- Mo16GdO44 (space group P1): HSE06 hybrid DFT calculated direct gap E_g^dir 0.62 eV
- YSrTlCl6 (space group P-31c): r²SCAN+rVV10 V_zz(Y) 0.57 ×10²¹ V/m², Y quadrupolar asymmetry parameter η_Q 0.00, V_zz(Cl) -3.41 ×10²¹ V/m², Cl quadrupolar asymmetry parameter η_Q 0.89, Cl quadrupolar coupling magnitude 6.74 MHz, frequency of the uppermost Cl NQR line 3.79 MHz
- Zn6RuMg5 (space group Cmmm), ruthenium-99 Mössbauer spectra: r2SCAN meta-GGA Ru isomer shift relative to Ru metal -0.59 mm/s, e²qQ for Ru 0.17 mm/s, V_zz(Ru) 2.22 ×10²¹ V/m², Ru quadrupolar asymmetry parameter η_Q 0.30
- CuRh6Ti5 (space group Immm): r2SCAN meta-GGA interband part of Im ε(ω) at a photon energy of 3 eV 28, interband part of Im ε(ω) at a photon energy of 5 eV 11
- Pd4CaSr2As3 (space group P-4m2): r2SCAN meta-GGA average volume of strontium atoms by Bader partitioning 18.7 Å3, average volume of calcium atoms by Bader partitioning 13.2 Å3, average volume of palladium atoms by Bader partitioning 22.4 Å3, average volume of arsenic atoms by Bader partitioning 23.5 Å3
- La2PuN4 (space group Pbam): HSE06 hybrid DFT calculated band gap 1.7 eV
- Zn6CuMn (space group P4/mmm): r2SCAN meta-GGA stiffness matrix element C11 165 GPa, stiffness matrix element C12 50.6 GPa, stiffness matrix element C13 100 GPa, stiffness matrix element C33 121 GPa, stiffness matrix element C44 68.9 GPa, stiffness matrix element C66 41.5 GPa
- cesium pentatitanate (Cs2Ti5O11) (space group C2/m): HSE06 hybrid DFT calculated band gap 4.7 eV